Calculated properties

formula & symmetry & theory & result \\
\hline
cubic N₇Np₂Th₂ & Fd3̄m & DFT-r2SCAN & volume 14.6 Å³/atom \\
tetragonal As₃Ir₄La₂Sn & P4̄m2 & DFT-r2SCAN & Bader partial charge averaged over La sites 1.61 e; Bader partial charge averaged over Ir sites -0.87 e; Bader partial charge averaged over Sn sites 0.67 e; Bader partial charge averaged over As sites -0.13 e \\
monoclinic F₄MoNa₂O₂ & P2₁/c & r²SCAN shifted to the HSE06 gap & n (E ∥ b, λ = 589 nm) 1.56; refractive index (589 nm, 41° from c) 1.60; real part of the refractive index at 589 nm with the electric field 39° off the a axis 1.76 \\
tetragonal CeN₆Sr₂Ta₂ & I4/mmm & r²SCAN shifted to the HSE06 gap & computed energy difference ΔE (absorption onset minus band gap) 0.28 eV; direct-transition absorption onset at α = 10 × 10⁴ cm⁻¹ 2.10 eV; absorption coefficient at 589 nm from direct transitions 10 per μm; theoretical maximum power conversion efficiency of a 0.5 μm thick solar cell from direct absorption 20.9 % \\
monoclinic Ag₃Ca₆Cu & P2₁/m & DFT-r2SCAN & formation energy per atom -0.15 eV atom⁻¹ \\
triclinic C₂₆H₂₂Br₂N₂O₄ & P1̄ & r²SCAN+rVV10 & energy above the convex hull 229 meV/atom; cohesive energy Ec 5.09 eV atom⁻¹; density 1.75 g/cm^3 \\
Rb4CdSi2O7 & P-1 & DFT-r2SCAN & volume 19.1 Å³/atom \\
tetragonal Al₂Ir₃Mo & P4/mmm & DFT-r2SCAN & Al quadrupolar coupling constant CQ (absolute value) 0.590 MHz; highest pure quadrupole resonance frequency of aluminum 0.177 MHz \\